DFT results

Crystal & Symmetry & Case & Method & Remark & Result \\
\hline
RbInZr$_{2}$O$_{6}$ & I$\bar{4}$2m & under 2 GPa & PBE & without LO-TO splitting & highest zone-center phonon 760 cm⁻¹ \\
SnSiO4 & Pmma & at 4.5 GPa & HSE06@PBE & - & calculated smallest direct gap 4.487 eV \\
In$_{2}$GaAlP$_{4}$ & Cm & with the lattice vectors of In$_{2}$GaAlAs$_{4}$ & r2SCAN & - & mean distance to the nearest neighbour 2.498 Å; mean distance from the P site to its 4 nearest neighbours 2.551 Å \\
LiNbO2 & P63/mmc & +2% biaxial strain in the (11-20) plane & PBEsol & - & electron effective mass 1.36 electron masses \\
TlO$_{4}$F & F$\bar{4}$3m & - & SevenNet-l3i5 (machine-learned potential) & - & formation energy 0.9 eV per atom \\
TiNbCSn & P3m1 & at 0.5 GPa & optB86b-vdW & - & mean Fermi velocity 2.600 10⁵ m/s \\
Ga3AlO6 & R3 & - & MACE-MPA-0 (machine-learned potential) & - & shear modulus (Hill average) 100.4 GPa; Young's modulus (Hill average) 259.9 GPa; elastic constant C11 381.4 GPa; elastic constant C12 166.1 GPa; elastic constant C13 119.6 GPa; elastic constant C33 334.9 GPa \\
ordered Hf$_{0.5}$Ti$_{0.5}$O$_{2}$ & C2 & (001) in-plane biaxial strain of +1% & optB88-vdW & - & energy relative to the unstrained cell 1.786 meV/atom; mean in-plane stress, positive in tension 2.240 GPa \\